First-principles data

compound; space group; theory; refractive index at long wavelengths; electronic permittivity; refractive index at 589 nm; birefringence at long wavelengths; birefringence at 589 nm; onset of direct absorption at 1 per μm [eV]
CsNa2As; Pmmn; r2SCAN+rVV10 shifted to the HSE06 gap; 2.60; 6.74; 3.03; 0.187; 0.466; 1.03